Computed values

C4MoSi2Zr (P3m1, No. 156), P3m1 order with 10% unlike pairs
functional: HSE06 hybrid DFT
remark: doubtful: it includes the strain energy of another functional's geometry
energy relative to the P3m1 order with 40% unlike pairs: -112.4 meV/atom

In4NP2Sb (P3m1, No. 156), P3m1 order with 20% unlike pairs
functional: HSE06 hybrid DFT
remark: doubtful: it includes the strain energy of another functional's geometry
energy relative to the P3m1 order with 40% unlike pairs: -0.703 meV/atom